According to DFT (PBEsol), orthorhombic Sc2RbF7 (Cmmm) has a static dielectric constant of 9.4.

According to r2SCAN+D3(BJ)-ATM, rhombohedral BiAlO3 (R3c) (+2.4% biaxial strain in the (11-20) plane) has a static dielectric constant of 38.7. In the lab, unstrained BiAlO3 (rhombohedral, R3c) shows a static permittivity of 94.2 (ceramic, 298 K).